Simulation summary

When Y4In3Al (space group P4/mmm) is calculated with DFT (r2SCAN), the average atomic basin volume of yttrium from Bader analysis is 18.4 Å^3, the average atomic basin volume of indium from Bader analysis is 33.8 Å^3 and the average atomic basin volume of aluminum from Bader analysis is 30.5 Å^3.
We ran hybrid DFT (HSE06) on HgGe₂S₄ (space group I4/m, #87) and found that its calculated smallest direct gap is 2.04 eV, its bandgap calculated with spin–orbit coupling (SOC) is 2.04 eV and its calculated E_g^dir (with SOC) is 2.04 eV.
When Sr₂CaPd₄Bi₃ (space group P4̄m2, #115) is calculated with r2SCAN+rVV10, the density of states at the Fermi level with spin-orbit coupling is 0.47 per eV per atom.
We ran r2SCAN shifted to the HSE06 gap on LiTlZn2O4 (space group I-42m) and found that its ordinary-ray index of refraction at a wavelength of 589 nm is 2.44 and its c-axis refractive index at 589 nm is 2.45.